Simulation summary

A (110) film of MgTiAgTl (about 10 Å thick, with Pb for the outermost Tl) was studied in r2SCAN (remark: doubtful), where its density of states at the Fermi energy equals 0.632 states/eV per atom.
Within WC, the (001) surface of nickel (film thickness 15.8 Å) is found to have a density of states at the Fermi energy of 1.790 states/eV per atom, a spin polarization near the Fermi level of -81.45 % and a highest spin magnetic moment among all atomic sites of 0.762 μ_B.